We ran PBE on HfNbC2 [Pmmm] (under +0.8% of biaxial strain in the (100) plane ({110} on the underlying cubic axes)) and found that its DOS near EF (about ±0.4 eV) is 0.286 states/eV per atom.
We ran r2SCAN+SOC on the (0001) facet of intermetallic Cu₃Sn [P6₃/mmc] (8.4 Å thick layer) (remark: doubtful: the k-mesh, or the interpolation on it, may be too coarse) and found that its electron work function is 4.6 eV.
When a 2D form of iron bismuth selenide FeBi₂Se₄ [R-3m] (1L) is calculated with rev-vdW-DF2, the formation energy per atom is -0.2 eV atom⁻¹.
When the (11-20) facet of indium gallium aluminum arsenide InGaAlAs₃ [P3m1] (6.3 Å thick layer) is calculated with PBE, the surface energy γ is 0.6 J m⁻².
We ran PBE on the (11-20) surface of In2Ga2AlSb5 [R3m] (6.8 Å film) and found that its electron affinity (EA) is 4.5 eV.
When Sb substituting for Mo (site 2 of 2) in MoN [P63/mmc] (1 in 16) is calculated with WC (remark: doubtful: it includes the strain energy of another functional's geometry), the substitution energy is 4.9 eV.
When the (0001) facet of alpha-gallium oxide (6.8 Å thick layer) is calculated with HSE06@PBE, the calculated minimum direct band gap is 4.563 eV. Measurements on bulk Ga2O3 (corundum, R-3c) find a smallest direct gap of 5.32 eV.
We ran vdW-DF-cx on the (001) facet of HfZr₂CN₂ [Immm] (9.8 Å thick layer) and found that its electron work function is 2.1 eV.